Computed values

When AlCrGeO6 in P42nm is calculated with r2SCAN+U (remark: may be too low, without LO-TO splitting), the highest phonon frequency is 805 cm-1. We ran r2SCAN on PbIn2S4 in Pnma and found that its highest phonon frequency is 328 cm-1, its mean phonon frequency is 165 cm-1, its Debye temperature of the mean phonon frequency is 317 K, its widest phonon gap is 0 cm-1, its zero point energy is 30.7 meV/atom and its isochoric specific heat at 298 K is 0.289 J/(g K). When monoclinic AgRhF6 in P2_1/c is calculated with r2SCAN (remark: may be too low, without LO-TO splitting), the highest phonon frequency is 634 cm-1. We ran r2SCAN+rVV10 on YInSe3 in P3m1 and found that its highest phonon frequency is 266 cm-1, its highest longitudinal phonon frequency at gamma is 266 cm-1, its mean phonon frequency is 137 cm-1, its Debye temperature of the mean phonon frequency is 263 K, its widest phonon gap is 23 cm-1 and its zero point energy is 25.5 meV/atom. When tetragonal Y2AgZnAs2O2 in P-4m2 is calculated with r2SCAN, the highest phonon frequency is 583 cm-1, the mean phonon frequency is 209 cm-1, the Debye temperature of the mean phonon frequency is 400 K, the widest phonon gap is 65 cm-1, the zero point energy is 38.8 meV/atom and the isochoric specific heat at 298 K is 0.335 J/(g K). We ran r2SCAN+U on trigonal LaCoTeO6 in P312 and found that its highest phonon frequency is 732 cm-1, its highest longitudinal phonon frequency at gamma is 731 cm-1, its mean phonon frequency is 393 cm-1, its Debye temperature of the mean phonon frequency is 755 K, its widest phonon gap is 96 cm-1 and its zero point energy is 73.2 meV/atom. We ran r2SCAN+rVV10 on AgCuCdSiTe4 in I-4 and found that its highest phonon frequency is 357 cm-1, its highest longitudinal phonon frequency at gamma is 357 cm-1, its mean phonon frequency is 133 cm-1, its Debye temperature of the mean phonon frequency is 255 K, its widest phonon gap is 147 cm-1 and its zero point energy is 24.7 meV/atom. We ran r2SCAN+rVV10 on o'-P2O5 in Pnma and found that its highest phonon frequency is 1415 cm-1, its highest longitudinal phonon frequency at gamma is 1415 cm-1, its mean phonon frequency is 576 cm-1, its Debye temperature of the mean phonon frequency is 1106 K, its widest phonon gap is 147 cm-1 and its zero point energy is 107.2 meV/atom. As measured, P2O5 (amorphous) has a Debye temperature of 307 K (from elastic constants).